crystal; system; functional; remark; result
Ru(0001) with O adatoms occupying 25% of the hcp hollow sites in a (2×2) array; "MoO2Cl2 adsorbed on a full inhibitor layer of butanethiol (bound by BuSH → C4H9S* + ½ H2; 5.7 per nm²), less one molecule per cell,, 1.76 nm² supercell"; rev-vdW-DF2//r²SCAN+rVV10; "not checked against measurements; it binds more strongly between the inhibitors; the reference layer relaxed to a lower form"; molecular adsorption energy (negative if bound) -0.49 eV
amorphous HfO2 with 6.7 OH/nm²; reaction OH* + BuSH → SBu* + H2O (BuSH = butanethiol), at a gas pressure of 10 Pa, in a 1.19 nm² simulation cell; transition-state theory on rev-vdW-DF2//r²SCAN+rVV10; "this method missed its lab check on sticking probabilities; one patch of a glass that a learned potential made"; "Ea(from adsorbed state, 250 °C) in the Arrhenius rate law 0.51 eV; log10[k(250 °C)/s⁻¹] for the adsorbed precursor state reacting 7.7; log10 of the reverse rate constant in s⁻¹ at 250 °C 9.5; log10 of the reaction probability at 250 °C -2.5"
pristine TiN(100); inhibitor layer of phenylphosphonic acid (bound by PhPO3H2 → PC6H6O3* + ½ H2), lateral cell area 1.78 nm², 0.6 molecules per square nanometre; r²SCAN+rVV10; its electronic state is in doubt; "fractional surface coverage by the molecules' van der Waals spheres 0.26; largest pinhole diameter 10.1 Å; mean thickness of the molecular layer, from the surface to each molecule's top atom 4.5 Å"
clean copper (111) surface; "reaction Hf(NMe2)4 → C8H23HfN4* + H* (by C-H scission; Hf(NMe2)4 = tetrakis(dimethylamido)hafnium) at a full inhibitor layer of 1,3-diisopropylimidazol-2-ylidene (bound by IiPr → IiPr*; 1.3 per nm²), less one molecule per cell,, at a gas pressure of 10 Pa, in a 1.48 nm² simulation cell"; transition-state theory on rev-vdW-DF2//r²SCAN+rVV10; "not checked against measurements; an unconfirmed saddle; no path to this product was searched; with estimated vibrations"; log10 of the reverse rate constant in s⁻¹ at 250 °C 9.9
clean tungsten (110) surface; "reaction Ru(EtCp)2 → C14H17Ru* + H* (by C-H scission; Ru(EtCp)2 = bis(ethylcyclopentadienyl)ruthenium) at a full inhibitor layer of butanethiol (bound by BuSH → C4H9S* + ½ H2; 6.1 per nm²), less one molecule per cell,, 1.48 nm² supercell"; rev-vdW-DF2//r²SCAN+rVV10; "not checked against measurements; the reference layer relaxed to a lower form"; ΔE, separated reactants → adsorbed products 0.74 eV
amorphous SiO2 with 4.1 OH/nm²; "reaction [C7H5O2]* + Ru(tmm)(CO)3 → [C7H5O2]Ru(tmm)(CO)2* + CO (Ru(tmm)(CO)3 = tricarbonyl(trimethylenemethane)ruthenium) at a full inhibitor layer of benzoic acid (bound by PhCOOH + OH* → C7H5O2* + H2O; 3.4 per nm²), 1.45 nm² supercell"; r²SCAN+rVV10; "one patch of a glass that a learned potential made; the slab has a lower form"; "atoms-in-molecules (AIM) charge of the reacting O atom at the transition state -1.22 e; atoms-in-molecules (AIM) charge of the reacting Ru atom at the transition state 0.89 e; atoms-in-molecules (AIM) charge of the reacting C atom at the transition state 1.17 e"